First-principles data

At the r²SCAN+D4 level, V3O7 in P21/c, #14 shows a formation energy from the elements of -2.53 eV per atom. In experiments on V3O7 (C2/c), the formation enthalpy is -2327.9 kJ/mol (298 K).